Simulation summary

formula, system, theory, effective coordination number (ECN) of Sn, average bond length lav of Sn [angstrom], effective coordination number (ECN) of Hf, average bond length lav of Hf [angstrom], effective coordination number (ECN) of O, average bond length lav of O [angstrom]
polar orthorhombic (Pca21) HfO2 with Sn on 6.25% of the cation sites, "clamped to the polar phase's (001) plane at -2% biaxial strain, in its own lowest orientation, one quasi-random Hf30Sn2O64 cell", r²SCAN+rVV10, 6.5, 2.113, 6.8, 2.130, 3.4, 2.128